## RhPdSi (space group F-43m)
DFT (r2SCAN) results
stiffness matrix element C11: 370 GPa
stiffness matrix element C12: 120 GPa
stiffness matrix element C44: 43.8 GPa